With dielectric-dependent PBE0, we obtain for a-Ti0.7Mg0.3O1.7 on 4H-SiC (remark: a learned potential made the glass) a calculated band gap of the dielectric of 4.99 eV.

Calculations on a-Al0.9Sc0.1O1.5 on 4H-SiC with dielectric-dependent PBE0 (remark: a learned potential made the glass) yield a calculated band gap of the dielectric of 7.00 eV.

Calculations on a-HfO1.22N0.52 on GaN with dielectric-dependent PBE0 (remark: a learned potential made the glass) yield a calculated band gap of the dielectric of 4.31 eV.

With dielectric-dependent PBE0, we obtain for amorphous Al0.9Y0.1O1.5 on GaN (remark: a learned potential made the glass) a calculated band gap of the dielectric of 7.05 eV.

With dielectric-dependent PBE0, we obtain for a-Al0.9Mg0.1O1.05N0.26 on GaN (remark: a learned potential made the glass) a calculated band gap of the dielectric of 5.93 eV.

Calculations on a-Si3N4 on 4H-SiC with dielectric-dependent PBE0 (remark: a learned potential made the glass) yield a calculated band gap of the dielectric of 4.66 eV.

With dielectric-dependent PBE0, we obtain for amorphous Al0.5Si0.5O0.39N0.91 on GaN (remark: a learned potential made the glass) a calculated band gap of the dielectric of 4.91 eV.

With dielectric-dependent PBE0, we obtain for a-Ho0.7Si0.3O1.41N0.16 on 4H-SiC (remark: a learned potential made the glass; 4f levels left out) a calculated band gap of the dielectric of 5.59 eV.